Relaxed structures from a DFT study of a C vacancy near the interface of SiO2 on the polar faces of 4H-SiC (model 3)

They can include metastable forms and reference structures, such as a clean host or a free molecule. Learned potentials proposed many of the starting structures, and made any amorphous part.

A periodic cell (C181H16O124Si238, charge -2), relaxed in HSE06:
559
Lattice="10.6704 11.089 0 -11.524 11.089 0 -0.2774 0.1456 26.3739" pbc="T T T"
C 4.1 4.483 0.65
C 3.298 7.49 0.595
C 7.566 11.948 0.634
C 6.7 14.9 0.648
C 3.684 15.617 0.598
C 2.82 18.61 0.602
C 0.004 0.1 0.696
C -5.611 9.684 0.691
C 5.437 9.679 0.679
C -0.417 11.163 0.744
C -3.505 11.905 0.668
C -6.518 12.628 0.742
C 4.575 12.643 0.687
C 1.507 13.292 0.749
C -4.416 14.873 0.72
C 1.947 2.187 0.798
C -0.983 3.014 0.764
C 1.15 5.223 0.776
C -1.808 5.978 0.811
C -4.797 6.747 0.763
C 6.298 6.73 0.842
C 0.327 8.178 0.801
C -2.597 8.992 0.834
C -8.726 10.426 0.838
C 2.372 10.426 0.808
C -1.421 14.143 0.751
C 0.702 16.328 0.766
C -0.105 19.24 0.782
Si -1.506 20.504 0.846
C -2.283 17.14 0.855
Si 3.268 13.865 1.227
Si -2.257 4.248 1.329
Si 2.866 5.75 1.286
Si -6.106 7.971 1.303
Si 5.03 7.984 1.344
C 8.266 9.086 1.282
Si -6.951 10.901 1.307
Si 4.14 10.902 1.251
Si 9.3 12.334 1.278
Si -1.772 12.383 1.284
Si -4.808 13.133 1.336
Si 6.291 13.165 1.282
Si -7.833 13.84 1.295
Si 5.413 16.101 1.294
Si 2.417 16.856 1.268
Si 0.711 3.493 1.369
Si -0.109 6.46 1.383
Si -3.076 7.215 1.364
Si 2.034 8.664 1.361
Si -0.874 9.457 1.414
Si -3.935 10.205 1.367
Si 7.027 10.325 1.441
Si 0.281 14.607 1.352
Si -2.703 15.386 1.355
Si -5.694 16.094 1.351
Si -0.561 17.569 1.409
Si 1.546 19.77 1.402
Si -3.55 18.392 1.509
Si -9.966 11.611 1.631
Si 1.177 11.648 1.616
C -2.25 4.219 3.221
C 2.904 5.747 3.197
C -3.082 7.213 3.243
C -6.09 7.954 3.201
C 5.107 8.023 3.238
C -3.937 10.167 3.242
C -6.947 10.891 3.217
C 4.109 10.907 3.164
C 9.207 12.242 3.2
C -1.804 12.361 3.207
C -4.808 13.111 3.222
C 6.272 13.17 3.166
C -7.815 13.846 3.206
C 3.28 13.866 3.155
C 0.314 14.58 3.242
C -2.673 15.307 3.247
C -5.669 16.065 3.238
C 5.425 16.088 3.186
C 2.459 16.824 3.18
C 0.72 3.47 3.256
C -0.095 6.453 3.264
C 2.058 8.664 3.254
C -0.917 9.424 3.289
C -0.506 17.513 3.284
C 1.621 19.75 3.28
C -1.299 20.435 3.315
C -9.938 11.609 3.423
C 1.172 11.635 3.407
C -3.476 18.209 3.363
Si 5.903 11.361 3.616
Si 2.447 3.999 3.844
Si -3.526 5.464 3.834
Si -4.378 8.432 3.846
Si -3.09 13.59 3.848
Si 7.988 13.557 3.817
Si -6.103 14.346 3.845
Si 4.995 14.359 3.802
Si 2.024 15.096 3.824
Si 4.153 17.314 3.823
Si 0.252 1.726 3.908
Si -0.543 4.723 3.864
Si 4.627 6.26 3.853
Si 1.619 6.948 3.871
Si -1.369 7.692 3.88
Si 6.95 8.508 3.94
Si -7.365 9.169 3.868
Si 3.772 9.191 3.852
Si 0.78 9.884 3.937
Si 8.844 10.386 3.885
Si -2.219 10.649 3.872
Si -5.238 11.387 3.854
Si -8.215 12.128 3.897
Si 2.908 12.147 3.869
Si -0.123 12.879 3.906
Si -0.962 15.814 3.878
Si -3.945 16.53 3.903
Si 1.183 18.031 3.877
Si -1.76 18.769 3.899
Si 0.304 20.938 3.948
C 5.905 11.347 5.641
C 2.456 3.997 5.745
C -3.521 5.467 5.731
C 4.592 6.214 5.748
C -4.375 8.423 5.742
C -5.227 11.377 5.748
C -3.087 13.586 5.749
C 8.011 13.586 5.721
C -6.088 14.336 5.743
C 5.014 14.337 5.705
C 2.035 15.085 5.732
C 4.162 17.301 5.725
C 0.309 1.771 5.79
C -0.529 4.734 5.757
C 1.613 6.949 5.766
C -1.376 7.69 5.771
C 6.738 8.4 5.816
C -7.354 9.166 5.765
C 3.747 9.168 5.752
C 0.767 9.895 5.814
C -2.227 10.64 5.766
C 8.88 10.619 5.795
C -8.204 12.127 5.784
C 2.908 12.131 5.758
C -0.105 12.868 5.789
C -0.952 15.812 5.775
C -3.949 16.528 5.79
C 1.188 18.032 5.775
C -1.795 18.753 5.81
C 0.351 20.981 5.841
Si -2.237 4.225 6.343
Si 4.202 10.889 6.333
Si 6.299 13.076 6.295
Si 5.438 16.061 6.336
Si 0.75 3.499 6.378
Si 2.89 5.718 6.375
Si -0.093 6.457 6.382
Si -3.089 7.192 6.358
Si -6.083 7.93 6.366
Si 5.027 7.932 6.378
Si 2.052 8.667 6.402
Si -0.948 9.409 6.404
Si -3.941 10.143 6.366
Si 7.169 10.135 6.366
Si -6.932 10.887 6.383
Si -9.921 11.625 6.407
Si 1.194 11.636 6.393
Si 9.278 12.343 6.372
Si -1.808 12.364 6.383
Si -4.803 13.103 6.355
Si -7.79 13.854 6.373
Si 3.318 13.856 6.354
Si 0.334 14.595 6.385
Si -2.657 15.314 6.378
Si -5.661 16.062 6.371
Si 2.462 16.805 6.371
Si -0.519 17.541 6.401
Si -3.502 18.263 6.396
Si 1.615 19.753 6.414
Si -1.369 20.483 6.412
C -2.225 4.238 8.23
C -3.081 7.195 8.245
C 4.175 10.886 8.238
C -4.802 13.1 8.24
C 6.294 13.09 8.202
C 3.31 13.854 8.242
C 5.437 16.065 8.227
C 0.76 3.505 8.273
C 2.883 5.719 8.27
C -0.088 6.469 8.276
C -6.084 7.925 8.258
C 5.008 7.927 8.272
C 2.039 8.669 8.295
C -0.948 9.413 8.298
C -3.938 10.133 8.256
C 7.156 10.136 8.267
C -6.936 10.885 8.267
C -9.922 11.638 8.306
C 1.184 11.636 8.292
C -1.803 12.36 8.261
C 9.287 12.36 8.258
C -7.794 13.855 8.257
C 0.341 14.592 8.278
C -2.645 15.323 8.259
C -5.666 16.066 8.256
C 2.461 16.804 8.266
C -0.508 17.55 8.296
C -3.503 18.276 8.281
C 1.613 19.753 8.308
C -1.373 20.495 8.317
Si 4.583 12.615 8.849
Si -4.366 14.836 8.84
Si 6.729 14.825 8.81
Si 2.037 2.274 8.917
Si -0.952 2.991 8.864
Si 4.15 4.482 8.891
Si 1.181 5.231 8.905
Si -1.796 5.969 8.868
Si -4.786 6.703 8.855
Si 6.31 6.707 8.874
Si 3.309 7.433 8.921
Si 0.334 8.19 8.937
Si -2.651 8.907 8.909
Si -5.652 9.65 8.876
Si 5.449 9.653 8.877
Si -8.643 10.394 8.913
Si 2.47 10.397 8.898
Si -0.528 11.139 8.923
Si 10.559 11.136 8.927
Si -3.513 11.864 8.857
Si 7.581 11.861 8.851
Si -6.522 12.619 8.868
Si 1.62 13.364 8.911
Si -1.371 14.082 8.878
Si 3.729 15.569 8.876
Si 0.76 16.319 8.914
Si -2.217 17.058 8.892
Si 2.882 18.519 8.918
Si -0.095 19.275 8.95
Si -3.078 19.997 8.92
C -0.948 2.987 10.747
C -3.935 3.746 10.681
C -4.777 6.709 10.734
C -3.519 11.853 10.729
C 7.576 11.855 10.728
C 4.568 12.618 10.74
C -4.36 14.839 10.703
C -0.116 0.061 10.843
C 4.142 4.485 10.784
C 1.175 5.238 10.808
C -1.778 5.978 10.755
C 3.296 7.428 10.834
C -2.64 8.899 10.825
C -5.654 9.645 10.761
C 5.441 9.646 10.768
C -8.645 10.402 10.808
C 2.459 10.403 10.801
C -0.539 11.149 10.836
C -6.531 12.62 10.753
C -9.48 13.374 10.827
C 1.621 13.373 10.823
C -1.371 14.074 10.757
C 3.719 15.572 10.772
C 0.753 16.325 10.815
C -2.201 17.065 10.777
C -5.207 17.8 10.752
C 2.874 18.516 10.83
C -3.069 19.989 10.84
C 0.338 8.207 10.86
C -0.089 19.293 10.873
Si -2.217 4.241 11.292
Si -5.222 4.979 11.285
Si -4.802 13.106 11.271
Si 6.295 13.105 11.265
Si -2.64 15.33 11.309
Si -5.651 16.071 11.3
Si 0.737 3.513 11.402
Si -3.073 7.153 11.421
Si -6.072 7.914 11.375
Si 5.022 7.916 11.384
Si -3.942 10.133 11.371
Si 7.154 10.136 11.378
Si -6.93 10.887 11.377
Si 4.173 10.889 11.38
Si -9.921 11.645 11.431
Si 1.182 11.645 11.427
Si -1.855 12.377 11.419
Si 9.237 12.378 11.417
Si 0.315 14.602 11.407
Si -3.5 18.243 11.434
Si 2.869 5.7 11.471
Si -0.086 6.476 11.453
Si -9.047 8.694 11.486
Si 2.051 8.696 11.484
Si -0.948 9.434 11.504
Si -7.765 13.865 11.462
Si 3.337 13.863 11.454
Si 2.447 16.787 11.466
Si -0.511 17.562 11.464
Si -1.376 20.524 11.513
C -2.189 4.258 13.116
C -5.242 4.99 13.101
C -4.809 13.085 13.08
C 6.287 13.088 13.075
C -2.614 15.344 13.133
C -5.67 16.076 13.114
C -6.067 7.884 13.249
C -3.957 10.109 13.245
C 0.707 3.523 13.284
C -3.07 7.107 13.348
C 5.027 7.883 13.26
C 7.139 10.112 13.256
C -6.912 10.883 13.258
C 4.191 10.888 13.267
C -9.92 11.683 13.316
C 1.178 11.684 13.313
C -1.914 12.393 13.345
C 9.181 12.395 13.346
C 0.282 14.614 13.289
C 2.862 5.68 13.433
C -0.06 6.493 13.376
C -9.014 8.727 13.422
C 2.081 8.729 13.424
C -7.729 13.874 13.442
C 3.37 13.875 13.438
C 2.438 16.77 13.427
C -0.488 17.58 13.385
C -3.497 18.195 13.362
C -0.945 9.465 13.469
C -1.369 20.554 13.479
Si -5.206 11.419 13.743
Si 0.236 1.801 13.83
Si -2.817 2.659 13.838
Si -4.355 8.353 13.823
Si 6.741 8.354 13.832
Si 5.898 11.427 13.761
Si -0.19 12.892 13.831
Si -3.244 13.744 13.846
Si 4.207 17.233 13.84
Si -0.585 4.767 13.875
Si -3.562 5.266 13.857
Si 4.632 6.141 13.853
Si -7.24 9.163 13.947
Si -8.165 12.117 13.904
Si 2.933 12.118 13.905
Si -5.877 14.39 13.873
Si 5.222 14.394 13.866
Si -1.011 15.856 13.893
Si -3.99 16.353 13.869
Si 2.387 3.918 14.029
Si 1.651 7.004 14.033
Si -1.384 7.687 13.999
Si 3.857 9.166 13.953
Si -2.324 10.667 13.983
Si 8.775 10.667 13.991
Si 1.964 15.009 14.027
Si 1.223 18.092 14.026
Si -1.81 18.777 14.01
Si -10.289 9.999 14.062
Si 0.804 10.001 14.056
C -3.936 3.735 15.08
C -4.365 14.816 15.089
O 0.086 1.877 15.443
O -4.383 8.26 15.449
O -5.109 11.624 15.358
O 6.025 11.658 15.377
O -0.345 12.98 15.443
O -0.887 4.846 15.509
O 4.855 5.937 15.464
O -6.244 5.954 15.452
H -1.406 7.658 15.482
O 6.712 8.256 15.457
O -8.101 11.944 15.527
O 2.988 11.94 15.529
O -1.317 15.941 15.53
H -1.829 18.747 15.492
O -6.863 9.14 15.579
O 4.234 9.147 15.585
O -2.654 10.699 15.618
O 8.455 10.69 15.627
O 2.046 3.642 15.662
O 1.776 7.209 15.674
O -10.076 10.255 15.708
O 1.003 10.26 15.702
O 1.624 14.738 15.661
O 1.336 18.305 15.663
H -3.934 3.729 16.165
H -4.363 14.807 16.173
Si -4.012 11.111 16.42
Si 7.107 11.111 16.444
Si 1.008 2.659 16.504
Si -5.539 8.747 16.469
Si 5.556 8.746 16.476
Si 0.583 13.759 16.503
Si -9.122 11.273 16.583
Si 1.958 11.274 16.579
Si 4.277 17.15 17.044
Si -0.578 4.902 17.092
Si 4.72 6.045 17.058
Si -1.003 15.999 17.115
Si 1.873 6.771 17.23
Si 1.435 17.881 17.218
O -4.793 9.951 17.259
O 6.299 9.954 17.261
O -9.824 12.55 17.32
O 1.267 12.556 17.316
O -3.697 12.335 17.403
O 0.002 3.445 17.496
O 0.602 5.881 17.495
O 3.188 5.887 17.484
O -5.871 7.536 17.485
O 5.224 7.53 17.486
O 7.477 12.286 17.468
O -0.411 14.544 17.509
O 0.17 16.99 17.505
O 2.747 16.997 17.471
O -8.357 10.566 17.803
O 2.697 10.559 17.808
O -6.002 15.943 17.776
O 5.053 15.948 17.759
O -1.76 5.524 18.014
O -2.169 16.595 18.075
O 1.838 7.854 18.432
O 1.41 18.98 18.402
Si -3.946 12.752 18.919
Si 7.154 12.781 18.951
O -4.447 14.287 19.03
O 6.566 14.282 18.962
Si -5.761 15.221 19.201
Si 5.268 15.212 19.176
Si -1.462 6.302 19.435
O -0.575 7.676 19.427
Si -8.482 10.569 19.417
Si 2.56 10.577 19.42
O -0.986 18.785 19.421
Si -1.888 17.423 19.474
O -7.02 14.306 19.647
O 4.003 14.307 19.624
Si 0.926 8.234 19.733
O -5.048 11.808 19.65
O 6.083 11.805 19.683
O -2.53 12.545 19.671
Si 0.513 19.35 19.714
O 1.153 9.848 19.832
O -9.906 9.87 19.827
O 8.54 12.781 19.781
O -7.234 9.651 19.91
O 3.822 9.689 19.916
O -2.916 6.707 19.99
O -8.418 12.065 20.048
O 2.587 12.079 20.046
O -3.343 17.872 19.98
O -0.665 5.216 20.345
O -5.125 5.257 20.285
O -5.502 16.374 20.293
O 5.881 7.949 20.435
O -5.195 7.9 20.531
O -1.141 16.385 20.473
Si -4.75 17.731 20.749
Si -4.317 6.566 20.772
Si -7.659 13.309 20.765
Si 3.369 13.318 20.753
Si -6.291 8.979 21.042
Si 4.783 8.99 21.011
O 1.378 7.656 21.189
O 0.974 18.757 21.156
Si -5.233 11.745 21.272
Si 5.824 11.745 21.296
Si -2.395 12.649 21.271
Si 8.583 12.885 21.39
O -1.77 14.067 21.6
O -5.478 10.212 21.728
O 5.574 10.211 21.738
O -6.481 12.676 21.681
O 4.548 12.668 21.651
O -8.607 14.166 21.741
O 2.43 14.199 21.729
O -1.755 3.309 21.816
Si -0.747 4.564 21.82
Si -1.182 15.531 21.841
O -1.454 11.523 21.922
O -3.888 12.402 21.89
O 3.844 8.13 21.987
O 9.682 11.897 21.997
O 7.13 12.425 21.96
O 2.784 5.709 22.101
O -7.262 8.197 22.054
O 2.41 16.849 22.097
O -3.983 6.333 22.339
Si 2.507 7.294 22.304
O -4.461 17.579 22.328
Si 2.069 18.423 22.305
O 0.68 4.157 22.425
O 0.264 15.41 22.528
Si 2.28 4.264 22.631
Si 1.874 15.42 22.636
O -1.412 5.685 22.762
O -2.207 16.216 22.846
O 8.849 9.709 23.12
O -2.259 9.488 23.291
Si -2.847 5.96 23.418
Si -1.613 10.965 23.424
Si 9.531 11.147 23.422
Si -3.384 17.114 23.433
O 2.137 7.621 23.877
O 1.595 18.749 23.851
O -11.177 11.267 24.049
O -0.157 11.092 24.103
O -2.64 18.372 24.075
O 2.667 4.17 24.209
O 2.323 15.317 24.198
O -3.224 4.763 24.398
O -2.622 7.202 24.398
O -2.594 11.795 24.383
O 8.553 11.933 24.441
Si -3.052 19.885 24.43
Si -3.065 8.722 24.463
O -4.668 8.791 24.504
O 4.276 8.899 24.64
O 6.566 13.493 24.641
O 4.894 15.373 24.587
O -4.101 16.298 24.608
O -7.164 9.184 24.707
O 5.955 11.075 24.651
O -5.25 11.268 24.714
O -4.151 13.667 24.685
O -6.333 14.978 24.696
O 4.123 6.283 24.781
O 6.887 8.733 24.797
O 3.629 17.567 24.771
Si 3.308 7.667 25.066
Si -7.95 7.799 25.073
Si 3.506 15.981 25.114
Si 3.888 4.722 25.154
Si -5.757 9.792 25.211
Si 7.12 12.091 25.172
Si -3.947 12.152 25.186
Si 6.338 14.972 25.17
Si 5.589 9.618 25.266
Si -4.814 15.01 25.253
O -2.076 20.48 25.519
Si 0.37 11.505 25.566
Si -10.703 11.573 25.553
O 0.918 13.071 25.722
O 1.414 2.028 25.753
O -2.533 9.381 25.823
O -9.386 10.59 25.8
O 1.706 10.555 25.772
H -1.219 3.164 26.04
H -5.049 6.898 26.042
H -6.804 12.768 26.019
H 4.308 12.766 25.963
H -1.665 14.313 26.028
H 0.361 16.468 26.042
H 0.824 5.351 26.052
H -2.054 6.136 26.097
H 6.127 6.88 26.127
H 0.049 8.328 26.079
H -2.549 17.329 26.138
H -0.233 19.226 26.08
